Computed values

Crystal & Space group & System & Functional & Wire-grid polarizer extinction ratio at 365 nm [dB] & Wire grid polarizer transmission (365 nm) [%] \\
\hline
HfIn & R-3m & - & Meep, on r2SCAN & 29.1 & 69 \\
MAX-phase Zr$_2$InN & - & - & Meep, on r2SCAN & 24.6 & 65 \\
Sc3ZrN4 & Cmmm & - & Meep, on r2SCAN & 12.9 & 75 \\
Sr2Mn2O5 & Pbam & gap: G0W0, wavelength: 365, period: 100, width: 30, height: 150 & Meep, on r2SCAN+U with the gap of VASP's G0W0 from r2SCAN & 11.6 & 77 \\